formula & space group & system & theory & result & experiment \\
\hline
ordered Zr0.5Ti0.5O2 & Cmmm & -1.5% uniaxial strain along [001] & GGA-PBE & lattice constant a 6.750 Å; lattice constant b 6.805 Å; lattice constant c 3.086 Å; density 4.758 g/cm³; mean distance to the nearest neighbour 2.004 Å; shortest distance from Ti to its first shell of neighbours 1.985 Å & unstrained Zr0.5Ti0.5O2 (orthorhombic, Pbcn): density 5.15 g/cm³ (theoretical density from unit cell) \\
MoVSeTe3 & - & free-standing 2D crystal & GGA-PBE & magnetic moment 0.11 μB per atom & - \\